Calculated properties

PBE+D3(BJ) run on CuInI₄ (space group R3̄m), +3% biaxial strain in the (0001) plane (remark: doubtful) finished: density of states within about 0.4 eV of the Fermi level = 0.825 states/eV per atom
PET-MAD-S 1.6+D3(BJ) (machine-learned potential) run on tetragonal silver iodide (space group P4/nmm) finished: energy relative to the P63mc structure = -2.40 meV/atom